When Be on Si's site next to Be on Si's site in 4H-SiC (P63mc) (4H polytype, charge -1, spin 1/2, on the hexagonal site of Si and the hexagonal site of Si, about C1 symmetry, nucleus: Si with 4 C at 1.86 to 1.90 Å, 1.86 Å from the atom with the most spin) is calculated with HSE06 (remark: the isotropic part lacks core polarization), the Fermi-contact hyperfine coupling a for silicon-29 is 25.3 MHz and the A_dip(²⁹Si) (A∥ = A_iso + 2A_dip) is 0.83 MHz.
We ran HSE06 on a substitutional gold impurity paired with a substitutional aluminum impurity in diamond cubic Si (Fd-3m, cubic) (charge 0, spin 1, about C3v symmetry, nucleus: Si with 4 Si at 2.35 to 2.36 Å, 7.73 Å from the atom with the most spin, mean of 6 alike) (remark: the ground state is unsure; the isotropic part lacks core polarization) and found that its Fermi-contact hyperfine coupling a for silicon-29 is -2.68 MHz and its A_dip(²⁹Si) (A∥ = A_iso + 2A_dip) is -0.95 MHz.